ωB97X-D3(BJ) run on gas-phase oxidative addition IrCp(CO) + SiH2Cl2 → IrH(SiHCl2)Cp(CO) finished: Hirshfeld charge on the Ir in the first reactant = 0.03 e, Si-H distance (reacting bond in the second reactant) = 1.47 Å, Si-H Mayer bond order (reacting bond in the second reactant) = 0.94, Hirshfeld charge on the Si in the second reactant = 0.35 e
ωB97X-D3(BJ) run on gas-phase oxidative addition Ir(MeCp) + SiH2Cl2 → Ir(SiH2Cl)(MeCp)Cl finished: Hirshfeld charge on the Ir in the first reactant = 0.03 e, Si-Cl distance (reacting bond in the second reactant) = 2.04 Å, Si-Cl Mayer bond order (reacting bond in the second reactant) = 1.18, Hirshfeld charge on the Si in the second reactant = 0.35 e
ωB97X-D3(BJ) run on gas-phase oxidative addition Ir(C2H4)(acac) + NH3 → IrH(C2H4)(acac)(NH2), acac: acetylacetonate finished: Hirshfeld charge on the Ir in the first reactant = 0.18 e, N-H distance (reacting bond in the second reactant) = 1.01 Å, N-H Mayer bond order (reacting bond in the second reactant) = 1.00, Hirshfeld charge on the N in the second reactant = -0.33 e
ωB97X-D3(BJ) run on gas-phase oxidative addition IrCp(CO) + CH3OH → IrH(CH3O)Cp(CO) finished: Hirshfeld charge on the Ir in the first reactant = 0.03 e, O-H distance (reacting bond in the second reactant) = 0.96 Å, O-H Mayer bond order (reacting bond in the second reactant) = 0.98, Hirshfeld charge on the O in the second reactant = -0.26 e
ωB97X-D3(BJ) run on vapor-phase conversion of IrH(CO)₃ into IrH₂(SiHCl₂)(CO)₃ via SiH₂Cl₂ oxidative addition finished: Hirshfeld charge on the Ir in the first reactant = -0.10 e, Si-H distance (reacting bond in the second reactant) = 1.47 Å, Si-H Mayer bond order (reacting bond in the second reactant) = 0.94, Hirshfeld charge on the Si in the second reactant = 0.35 e
ωB97X-D3(BJ) run on vapor-phase conversion of IrH(PF₃)₃ into IrH₃(PF₃)₃ via H₂ oxidative addition finished: Hirshfeld charge on the Ir in the first reactant = -0.23 e, H-H distance (reacting bond in the second reactant) = 0.76 Å, H-H Mayer bond order (reacting bond in the second reactant) = 1.00
ωB97X-D3(BJ) run on gas-phase oxidative addition IrCp(CO) + SiH2Cl2 → Ir(SiH2Cl)CpCl(CO) finished: Hirshfeld charge on the Ir in the first reactant = 0.03 e, Si-Cl distance (reacting bond in the second reactant) = 2.04 Å, Si-Cl Mayer bond order (reacting bond in the second reactant) = 1.18, Hirshfeld charge on the Si in the second reactant = 0.35 e
ωB97X-D3(BJ) run on gas-phase oxidative addition Ir(C2H4)Cp + SiH2Cl2 → IrH(SiHCl2)(C2H4)Cp finished: Hirshfeld charge on the Ir in the first reactant = 0.16 e, Si-H distance (reacting bond in the second reactant) = 1.47 Å, Si-H Mayer bond order (reacting bond in the second reactant) = 0.94, Hirshfeld charge on the Si in the second reactant = 0.35 e
ωB97X-D3(BJ) run on the gas-phase oxygen transfer Ir(acac)(CO)2 + N2O → IrO(acac)(CO)2 + N2, acac: acetylacetonate finished: Hirshfeld charge on the Ir in the first reactant = 0.09 e, N-O distance (reacting bond in the second reactant) = 1.18 Å, N-O Mayer bond order (reacting bond in the second reactant) = 1.74, Hirshfeld charge on the N at the reaction site in the second reactant = 0.22 e
ωB97X-D3(BJ) run on gas-phase oxidative addition IrCp(CO) + CH4 → IrH(CH3)Cp(CO) finished: Hirshfeld charge on the Ir in the first reactant = 0.03 e, C-H distance (reacting bond in the second reactant) = 1.10 Å, C-H Mayer bond order (reacting bond in the second reactant) = 1.00, Hirshfeld charge on the C in the second reactant = -0.17 e
ωB97X-D3(BJ) run on gas-phase reaction in which NH₃ adds oxidatively to the acetylacetonato complex Ir(acac)(CO)₂ to produce IrH(acac)(NH₂)(CO)₂, acac: acetylacetonate finished: Hirshfeld charge on the Ir in the first reactant = 0.09 e, N-H distance (reacting bond in the second reactant) = 1.01 Å, N-H Mayer bond order (reacting bond in the second reactant) = 1.00, Hirshfeld charge on the N in the second reactant = -0.33 e
ωB97X-D3(BJ) run on vapor-phase conversion of IrCl(CO)₃ into IrH(NH₂)Cl(CO)₃ via NH₃ oxidative addition finished: Hirshfeld charge on the Ir in the first reactant = 0.00 e, N-H distance (reacting bond in the second reactant) = 1.01 Å, N-H Mayer bond order (reacting bond in the second reactant) = 1.00, Hirshfeld charge on the N in the second reactant = -0.33 e
ωB97X-D3(BJ) run on vapor-phase conversion of IrH(CO)₃ into IrH₂(NH₂)(CO)₃ via NH₃ oxidative addition finished: Hirshfeld charge on the Ir in the first reactant = -0.10 e, N-H distance (reacting bond in the second reactant) = 1.01 Å, N-H Mayer bond order (reacting bond in the second reactant) = 1.00, Hirshfeld charge on the N in the second reactant = -0.33 e
ωB97X-D3(BJ) run on gas-phase reaction in which HCl adds oxidatively to the acetylacetonato complex Ir(acac)(CO)₂ to produce IrH(acac)Cl(CO)₂, acac: acetylacetonate finished: Hirshfeld charge on the Ir in the first reactant = 0.09 e, Cl-H distance (reacting bond in the second reactant) = 1.28 Å, Cl-H Mayer bond order (reacting bond in the second reactant) = 0.99, Hirshfeld charge on the Cl in the second reactant = -0.13 e
ωB97X-D3(BJ) run on vapor-phase conversion of Ir(CH₂CHCH₂)(CO)₂ into Ir(CH₂CHCH₂)(SiH₃)₂(CO)₂ via Si₂H₆ oxidative addition finished: Hirshfeld charge on the Ir in the first reactant = 0.00 e, Si-Si distance (reacting bond in the second reactant) = 2.33 Å, Si-Si Mayer bond order (reacting bond in the second reactant) = 0.95, Hirshfeld charge on the Si at the reaction site in the second reactant = 0.2 e